{"formula": "Y8C3As2", "sg": "C2/m", "xc": "r2SCAN meta-GGA", "mean Bader basin volume (Y) [Å³]": 20.2, "mean Bader basin volume (C) [Å³]": 22.7, "mean Bader basin volume (As) [Å³]": 42.5}
{"formula": "EuNi2P4", "sg": "Fddd", "xc": "r2SCAN meta-GGA", "mean Bader basin volume (Eu) [Å³]": 18.9, "mean Bader basin volume (Ni) [Å³]": 12.8, "mean Bader basin volume (P) [Å³]": 17.4}
{"formula": "CoZnGa", "sg": "Pmmm, No. 47", "xc": "r2SCAN meta-GGA", "mean Bader basin volume (Co) [Å³]": 13.0, "mean Bader basin volume (Zn) [Å³]": 15.2, "mean Bader basin volume (Ga) [Å³]": 15.8}
{"formula": "Rb3Sr2BiO6", "sg": "C2/m, No. 12", "xc": "r2SCAN meta-GGA", "mean Bader basin volume (Rb) [Å³]": 24.4, "mean Bader basin volume (Sr) [Å³]": 17.3, "mean Bader basin volume (Bi) [Å³]": 13.6, "mean Bader basin volume (O) [Å³]": 16.5}
{"formula": "Rb3AuF8", "sg": "P6_3mc, No. 186", "xc": "r2SCAN meta-GGA", "mean Bader basin volume (Rb) [Å³]": 25.8, "mean Bader basin volume (Au) [Å³]": 11.5, "mean Bader basin volume (F) [Å³]": 16.1}
{"formula": "(H5O2)2(SO4)", "sg": "P-421c", "xc": "r²SCAN+rVV10", "mean Bader basin volume (H) [Å³]": 1.5, "mean Bader basin volume (S) [Å³]": 3.6, "mean Bader basin volume (O) [Å³]": 18.0}
{"formula": "Sc4SbN2S", "sg": "P-6m2, No. 187", "xc": "r2SCAN meta-GGA", "mean Bader basin volume (Sc) [Å³]": 10.2, "mean Bader basin volume (Sb) [Å³]": 30.6, "mean Bader basin volume (N) [Å³]": 15.5, "mean Bader basin volume (S) [Å³]": 22.4}
{"formula": "CsCuPaS4", "sg": "P2_1/m, No. 11", "xc": "r²SCAN+rVV10", "mean Bader basin volume (Cs) [Å³]": 35.2, "mean Bader basin volume (Cu) [Å³]": 12.1, "mean Bader basin volume (Pa) [Å³]": 18.2, "mean Bader basin volume (S) [Å³]": 25.8}